Simulation summary

Formula & Symmetry & Case & Theory & Remark & Result \\
\hline
Cd2HgO3(10-10) slab & R-3m & film 5.9 angstroms in thickness & DFT (LDA) & - & ionization energy 5.49 eV \\
orthorhombic CaGe2O5 & - & - & DFT-r2SCAN & - & formation enthalpy -2.32 eV per atom \\
Ca2CuPd2 & - & slab cut parallel to the (100) plane, ~7 Å thick, indexed on the ordered crystal's axes, outermost Ca replaced by Sr & DFT-r2SCAN & - & WF 2.82 eV \\
Cu3Au-type Cu3Pd & - & Cu-site Ir (Ir_Cu), 1 out of 24 & MACE-MPA-0 (machine-learned potential) & - & ΔE_sub 0.95 eV \\
I4Tl2Zn & P2_1 & neutral vacant Tl site (Va_Tl) (site 1 of 2), 28-atom supercell, referenced to the pure elements & DFT (LDA) & doubtful: it includes the strain energy of another functional's geometry & formation energy 2.13 eV \\
MnFe3PtPd & Pmm2 & (110) surface, 6.4 Å film & DFT-HSE06 & doubtful: it includes the strain energy of another functional's geometry & γ_surf 1.58 J/m2 \\
TaRu3Al2 & P4/mmm & - & PET-MAD-S 1.6 (machine-learned potential) & - & formation enthalpy -0.74 eV per atom \\
Al4CoCu7Mn4 & P-43m & - & PBEsol+DMFT & - & maximum PM-phase persistent d-shell moment 3.245 μ_B; maximum short-time (τ = 0) d-shell moment 3.441 μ_B \\